Calculated properties

## C on B's site beside C on N's site in free-standing monolayer h-BN
r²SCAN+rVV10 results
remark: the electrons may not be bound; such values missed their lab check
(1-/0) thermodynamic transition level above the valence band edge: 5.37 eV
vacuum-referenced (0/-1) charge transition level: -0.67 eV

## zirconium oxide (ZrO$_{2}$) (space group Pca2$_{1}$, orthorhombic), Ni at an interstitial site
DD-RSH-CAM results
remark: a lower state may be missing; less sure for a partly filled d or f shell; a charge may not be stable; this method missed its lab check
(3+/4+) thermodynamic transition level above the valence band edge: 0.52 eV
(3+/4+) thermodynamic transition level below the conduction band edge: 5.95 eV
(2+/3+) thermodynamic transition level above the valence band edge: 0.68 eV
(2+/3+) thermodynamic transition level below the conduction band edge: 5.78 eV

## ordered InAs$_{0.25}$P$_{0.75}$ (space group P$\bar{4}$3m, cubic), Cr at an interstitial site, ordered alloy
r²SCAN+rVV10 with HSE06 band edges results
remark: a lower state may be missing; less sure for a partly filled d or f shell; a charge may not be stable
(1+/2+) thermodynamic transition level above the valence band edge: 0.11 eV
(1+/2+) thermodynamic transition level below the conduction band edge: 1.03 eV

## zinc-blende ZnS (space group F-43m), Sn on Zn's site, net spin 1 μB at charge +1 and 0 μB at charge 0
DFT-HSE06 results
(0/1+) thermodynamic transition level above the valence band edge: 1.83 eV
(0/1+) thermodynamic transition level below the conduction band edge: 1.55 eV